Crystal  Space group  System  Method  Result
monoclinic AgZnGaTe3(010) slab  Cm, no. 8  10.8 Å thick film  DFT-HSE06  calculated smallest direct gap 2.065 eV
delta-Al3Ni2(11-20) slab  P-3m1, no. 164  6.0 Å thick film  DFT-PBEsol  surface energy 1.88 J/m2
FePt4Ni3  I4/mmm  -  PBEsol+DMFT  largest lasting moment of a d shell in the paramagnet 2.833 μB; largest instantaneous moment of a d shell 3.002 μB
tetragonal Ti4CuAl  P4/mmm, no. 123  neutral Ti vacancy (next to 4 Al and 8 Ti), vs. pure elements, 24 atoms/cell  MACE-MPA-0 (machine-learned potential)  formation energy 2.40 eV
Cs2RbTcO4  I-42m  -  DFT-HSE06  volume 24.3 Å³/atom
AuBi  -  (10-10) film, thickness: approx. 12 Å  BEEF-vdW  density of states within about 0.2 eV of the Fermi level 0.400 states/eV per atom
orthorhombic CuAgIn4As2Te4  C222, no. 21  -  DFT-r2SCAN  elastic Debye temperature 198.7 K
cubic Nb2WMo(110) slab  Fm-3m, no. 225  9.0 Å thick film  DFT-HSE06  calculated band gap 0.00 eV
trigonal Cd2HgZn3Se6  P3m1, no. 156  neutral O in an interstitial position, vs. pure elements, 36 atoms/cell  DFT-r2SCAN  formation energy -0.18 eV
MgAu6Zn5  Immm  (001) surface, 6.6 Å film  DFT-PBEsol  surface energy 1.02 J/m2
MoAl5  R-3c  -  DFT (LDA)  density of states within about 0.4 eV of the Fermi level 0.277 states/eV per atom
V2Sn  I4/mmm  (110) surface, 11.4 Å film  SCAN+rVV10  work function 4.64 eV